HfO2 (Pca21), Y on Hf's site next to interstitial H, charge +1, spin 1/2, about C1 symmetry, nucleus: Hf with 7 O at 2.09 to 2.25 Å, 2.1 Å from the atom with the most spin by HSE06 (remark: the electron may be partly the host's own) -> net spin within the atom's Voronoi cell -0.010 electrons, PAW-sphere s spin population of the atom -0.001 electrons, Np↑ − Np↓ in the atom's PAW sphere -0.001 electrons, d contribution to the site's PAW-sphere spin magnetisation -0.010 electrons
4H-SiC (P63mc), Cl on C's site next to Ti on Si's site, 4H polytype, charge 0, spin 1/2, on the quasi-cubic site of C and the quasi-cubic site of Si, about Cs symmetry, nucleus: Si with 4 C at 1.83 to 1.90 Å, 3.23 Å from the atom with the most spin, mean of 2 alike by PBEsol on HSE06 geometries (remark: the ground state is unsure) -> net spin within the atom's Voronoi cell 0.007 electrons
zinc oxide, substitutional technetium impurity at the zinc site, charge +1, spin 2, about Cs symmetry, nucleus: Tc with 5 O at 2.05 to 2.19 Å, part of the defect and with the most spin by DD-PBE0 on HSE06 geometries -> net spin within the atom's Voronoi cell 3.243 electrons
magnesium oxide, substitutional palladium impurity at the magnesium site, charge -1, spin 1/2, about D4h symmetry, nucleus: Pd with 6 O at 2.24 to 2.38 Å, part of the defect and with the most spin by PBEsol on HSE06 geometries -> net spin within the atom's Voronoi cell 0.704 electrons
hafnon (hafnium silicate), substitutional yttrium impurity at the hafnium site, charge 0, spin 1/2, about C1 symmetry, nucleus: Hf with 8 O at 2.04 to 2.29 Å, 2.11 Å from the atom with the most spin by DD-PBE0 on HSE06 geometries (remark: the defect's images may have set the spin's place) -> net spin within the atom's Voronoi cell -0.013 electrons
silicon, nitrogen–sulfur complex (N_{i}–S_{Si}), charge 0, spin 1/2, about Cs symmetry, nucleus: Si with 1 S at 2.34 Å and 3 Si at 2.34 to 2.36 Å, with the most spin, mean of 2 alike by HSE06 (remark: the cell is far too small for this state) -> net spin within the atom's Voronoi cell 0.086 electrons, PAW-sphere s spin population of the atom 0.005 electrons, Np↑ − Np↓ in the atom's PAW sphere 0.025 electrons, d contribution to the site's PAW-sphere spin magnetisation 0.001 electrons
indium phosphide, hydrogen–nitrogen complex (H_{i}–N_{P}), charge 0, spin 1/2, about C3v symmetry, nucleus: In with 1 H at 2.32 Å and 3 P at 2.55 Å, with the most spin by HSE06 -> net spin within the atom's Voronoi cell 0.266 electrons, PAW-sphere s spin population of the atom 0.088 electrons, Np↑ − Np↓ in the atom's PAW sphere 0.231 electrons, d contribution to the site's PAW-sphere spin magnetisation 0.005 electrons
beta-silicon nitride (P63/m, hexagonal), substitutional palladium impurity at the silicon site, charge +1, spin 1/2, about Cs symmetry, nucleus: Si with 4 N at 1.72 to 1.73 Å, 3.15 Å from the atom with the most spin, mean of 2 alike by DD-PBE0 on HSE06 geometries -> net spin within the atom's Voronoi cell 0.005 electrons